Simulation summary

We ran BLYP on the lanthanum cobalt nickel oxide La2CoNiO6 in R-3, #148 (remark: doubtful: it includes the strain energy of another functional's geometry) and found that its ΔH_f is -2.33 eV atom⁻¹. When the silver copper tantalum telluride Ag2CuTaTe4 in P-42m, #111 (1.5 GPa) is calculated with r²SCAN, the static relative permittivity is 8.0. We ran HISS on In3Ga2P3As2 in Imm2, #44 ((001) in-plane biaxial strain of +2%) and found that its computed E_g is 1.53 eV. We ran LDA on Ni2CuIn in P4/mmm and found that its average DOS within approximately ±0.2 eV of the Fermi level is 0.331 states/eV per atom and its average electron speed at the Fermi level is 4.599 10⁵ m/s. When intermetallic AgZn3 in I4/mmm, #139 (using the PdZn3 cell parameters) is calculated with r²SCAN, the ρλ product along [001] is 9.459 10⁻¹⁶ Ω m². We ran r²SCAN on the mercury thallium chloride HgTl2Cl2 in I4/mmm, #139 and found that its computed E_g is 2.59 eV. We ran PET-OMat-S (machine-learned potential) on SrSnSO6 in P312, #149 and found that its lowest zone-centre optic mode frequency (negative when imaginary) is 130.5 cm^-1. When K2NiF4-type rubidium tetrafluorozincate is calculated with HSE06 (remark: without LO-TO splitting), the highest-frequency Γ mode without LO–TO splitting is 345 cm^-1. When Sc3PtRh2Ga3 in P-62m is calculated with HSE06, the computed E_g is 0.00 eV. When the strontium vanadium fluoride SrVF6 in R-3m, #166 ((11-20) in-plane biaxial strain of +1%) is calculated with r²SCAN, the atomic volume is 12.7 Å3/atom. When SrSiP in P4/nmm, #129 is calculated with r²SCAN, the lowest zone-centre optic mode frequency (negative when imaginary) is -94.28 cm^-1. We ran r²SCAN on the hafnium vanadium germanide HfVGe in P4/nmm, #129 and found that its average DOS within approximately ±0.2 eV of the Fermi level is 0.378 states/eV per atom, its unscreened plasma energy averaged over polarisation directions is 3.849 eV, its ω_p (basal plane) is 4.296 eV, its Drude plasma energy ħω_p along the c axis is 2.741 eV, its mean ρ_0 × λ over crystal directions is 17.00 10⁻¹⁶ Ω m² and its product of resistivity and electron mean free path in the ab plane is 13.74 10⁻¹⁶ Ω m².